Simulation summary

crystal; symmetry; functional; mean atomic volume [Å3/atom]
Ba3MgO; Pm-3m; MS0; 35.0